Simulation summary

| Formula | Symmetry | Method | Shear modulus of elasticity [GPa] | Elastic modulus [GPa] |
|---|---|---|---|---|
| tetragonal AgMg2AlTe4 | I-42m, no. 121 | DFT-r2SCAN | 15 | 40 |
| monoclinic CaDy2Te4 | P2/m, no. 10 | r²SCAN+rVV10 | 25 | 61 |
| orthorhombic Ru5Si3 | Pbam, no. 55 | DFT-r2SCAN | 122 | 318 |
| tetragonal CuHgAuSnTe4 | I-4, no. 82 | r²SCAN+rVV10 | 17 | 46 |
| Hf15TiO32 | Cm | DFT-r2SCAN | 100 | 263 |
| triclinic SrPd6HgBi4 | P-1, no. 2 | DFT-r2SCAN | 12 | 34 |
| orthorhombic Al16Ti7TcO40 | Fmm2, no. 42 | DFT-r2SCAN | 102 | 263 |
| tetragonal CrNi6Cu | P4/mmm, no. 123 | DFT-r2SCAN | 99 | 255 |
| orthorhombic Y4NiRh3 | Pmmm, no. 47 | DFT-r2SCAN | 36 | 97 |
| rhombohedral Ti3W(PO4)6 | R3, no. 146 | DFT-r2SCAN | 43 | 106 |
| monoclinic Ag3MgF6 | P21/c, no. 14 | DFT-r2SCAN | 17 | 47 |
| rhombohedral Sc2VAl3 | R-3m, no. 166 | DFT-PBEsol | 73 | 175 |
| tetragonal AgIn3P2Te2 | P-4m2, no. 115 | DFT-r2SCAN | 21 | 55 |
| rhombohedral Mn2NiPtSb2 | R3m, no. 160 | DFT-r2SCAN | 43 | 115 |
| Ag8Hg3Ge4RuTe8S8 | C2 | r²SCAN+rVV10 | 14 | 37 |
| ZrPdSn | F-43m | r²SCAN+rVV10 | 63 | 164 |
| monoclinic Ag2GeS3 | P21/c, no. 14 | DFT-r2SCAN | 13 | 35 |
| HgPo | Fm-3m | r²SCAN+rVV10 | 17 | 46 |
| tetragonal Zr5Se4 | I4/m, no. 87 | DFT-r2SCAN | 35 | 92 |
| orthorhombic NiTi6N4 | Cmcm, no. 63 | DFT-r2SCAN | 140 | 352 |
| tetragonal Mg5SeS4 | I4/mmm, no. 139 | DFT-r2SCAN | 55 | 132 |
| trigonal InSb2Se3 | P-3m1, no. 164 | r²SCAN+rVV10 | 11 | 31 |
| rhombohedral CdNi2TeO6 | R3, no. 146 | r²SCAN+U | 63 | 169 |
| monoclinic CeTaO4 | - | DFT-r2SCAN | 61 | 161 |